Simulation summary

Q: What does GGA-PBEsol give for tetragonal Ni₂PdFe₂Mn [P4mm, #99]?
A: The enthalpy of formation is 0.0 eV atom⁻¹.

Task: estimate the r2SCAN meta-GGA result for orthorhombic Sn₂SeS₃ [Pmc2₁, #26].
Answer: enthalpy of formation -0.2 eV atom⁻¹

Q: What does mBEEF give for cubic Ta₂Bi₂O₇ [Fd3̄m, #227] (remark: doubtful: it includes the strain energy of another functional's geometry)?
A: The enthalpy of formation is -2.1 eV atom⁻¹.

Q: What does r2SCAN meta-GGA give for trigonal AlGaInSb₃ [P3m1, #156]?
A: The enthalpy of formation is -0.2 eV atom⁻¹.

Q: What does r2SCAN meta-GGA give for rhombohedral Al₄ZnSb₄S [R3m, #160]?
A: The enthalpy of formation is -0.4 eV atom⁻¹.

Q: What does r²SCAN+rVV10 give for orthorhombic Ni₂Se₃ [Cmcm, #63]?
A: The enthalpy of formation is -0.3 eV atom⁻¹.

Q: What does SCAN give for monoclinic CrZrSe₄ [P2/m, #10] (remark: doubtful: it includes the strain energy of another functional's geometry)?
A: The enthalpy of formation is -1.1 eV atom⁻¹.

Task: estimate the OFR2 result for tetragonal ScGeTaO₆ [P4₂nm, #102].
Answer: enthalpy of formation -2.7 eV atom⁻¹

Task: estimate the r2SCAN meta-GGA result for trigonal CdPbSeTe [P3m1, #156].
Answer: enthalpy of formation -0.5 eV atom⁻¹

Q: What does SevenNet-l3i5 (machine-learned potential) give for orthorhombic CuZn₂Au₉ [Cmmm, #65]?
A: The enthalpy of formation is -0.1 eV atom⁻¹.

Q: What does BLYP give for trigonal Y₂O [P3̄m1, #164]?
A: The enthalpy of formation is -1.9 eV atom⁻¹.

Task: estimate the RPA@r²SCAN result for orthorhombic Al₂Co₃B₂ [Cmmm, #65] (remark: doubtful: it includes the strain energy of another functional's geometry).
Answer: enthalpy of formation -0.3 eV atom⁻¹